Task: estimate the r²SCAN+rVV10 result for ordered Zr0.5Ti0.5F3 in Fm-3m, #225.
Answer: largest atomic moment 1.27 μB and magnetisation 0.00 T

Q: What does r²SCAN+U give for Mn4AsF5 in C2, #5?
A: The energy of formation is -2.2 eV/atom.

Q: What does r2SCAN give for KMgAlH6 in I4/mmm, #139?
A: The volume is 12 Å³/atom.

Q: What does PBE give for calcium metaborate (CaB2O4) in Aea2, #41?
A: The net moment is 0.0 μB/atom.

Task: estimate the r2SCAN result for LaAuAs2 in P21/m, #11.
Answer: energy of formation -0.8 eV/atom

Q: What does r²SCAN+U give for Li2CrO3 in Cmcm, #63?
A: The density is 3.18 g/cm³.

Task: estimate the r2SCAN result for LaMnSn2 in P4/nmm.
Answer: largest atomic moment 4.10 μB, magnetisation 0.00 T, size of the spin polarisation at Fermi level 0.0 % and lead of parallel spins over the best other order -111 meV per magnetic atom

Q: What does HSE06 give for AcNbO4 in P2/c, #13?
A: The calculated band gap is 5.0 eV.